LDA+SOC predicts that Zn2SbTe in Amm2 (on the lattice of Cu2SbTe) has a density of states within about 0.2 eV of the Fermi level of 0.388 states/eV per atom and a mean Fermi velocity of 7.053 10⁵ m/s.
HSE06 predicts that LaCu4In2 in I4/mmm has a density of states within about 0.2 eV of the Fermi level of 0.273 states/eV per atom.
HSE06 predicts that monoclinic Au$_{2}$Cs$_{2}$Se$_{4}$Th in #12 (on the lattice of Rb2ThAu2Se4) has a computed band gap of 1.60 eV.
HSE06 gives monoclinic IrPt$_{10}$Rh in #12 (+3% biaxial strain in the (001) plane) (remark: doubtful) an energy relative to the unstrained cell of 14.90 meV/atom.
SevenNet-0 (machine-learned potential) predicts that HfGeO4 in I-4m2 has a bulk modulus of 169 GPa. In experiments on HfGeO4 (I41/a), the bulk modulus is 242 GPa.
PBEsol+DMFT gives L12 CrPt$_{3}$ in #221 a largest lasting moment of a d shell in the paramagnet of 3.533 μB and a largest instantaneous moment of a d shell of 3.774 μB.
PBEsol predicts that cubic AlCa$_{6}$O$_{2}$Pb in #225 has a longitudinal speed of sound in a polycrystal of 5.130 km/s, a transverse speed of sound in a polycrystal of 2.963 km/s and an elastic Debye temperature of 349.6 K.
PBEsol predicts that orthorhombic AgSSeY in #35 (+0.75% uniaxial strain along [010]) has a lowest optical phonon at the zone centre (negative if imaginary) of 41.27 cm⁻¹.
PBEsol gives tetragonal Be$_{4}$HgS$_{5}$ in #119 a volume of 16.0 Å³/atom.
r²SCAN gives orthorhombic ordered PbSe$_{0.5}$Te$_{0.5}$ in #25 a lattice constant a of 4.493 Å, a lattice constant b of 6.357 Å, a lattice constant c of 4.591 Å, a density of 7.863 g/cm³, a mean distance to the nearest neighbour of 3.065 Å and a mean distance from Pb to its 6 nearest neighbours of 3.207 Å.
PBEsol gives monoclinic Ag$_{2}$S$_{4}$SiZn in #7 a static dielectric constant of 9.2.
r²SCAN gives orthorhombic Al$_{2}$CuY in #63 a density of 4.736 g/cm³, a mean distance to the nearest neighbour of 2.600 Å, a lattice constant a of 4.172 Å, a lattice constant b of 10.21 Å, a lattice constant c of 6.794 Å and a mean distance from the Cu site to its 9 nearest neighbours of 2.697 Å.